DFT results

When tetragonal AgCuHgGeS4 (#82) is calculated with r2SCAN, the B_0 is 69 GPa. We ran r2SCAN on TaMnNi (Imma) and found that its B_0 is 185 GPa. When rhombohedral La2AgZn16 (#160) is calculated with r2SCAN, the B_0 is 88 GPa. When orthorhombic Sc2CO (#59) is calculated with r2SCAN, the B_0 is 174 GPa.